{"compound": "Sb2SeTe2", "space_group": "R3m", "system": "sheet, 3 layers", "method": "PET-OMat-S+D3(BJ) (machine-learned potential)", "energy of cleavage [J/m^2]": 0.4}